First-principles data

Compound  Space group  Theory  Optical absorption per unit volume of a small spherical particle in water between 400 and 700 nm [μm²/μm³]  Optical absorption per unit volume of a small spherical particle in water between 700 and 1350 nm [μm²/μm³]
chalcopyrite CdSnSb2  -  r2SCAN+rVV10  9.6  3.1
Sr3Al3Si2  Cmcm  r²SCAN  15  6.4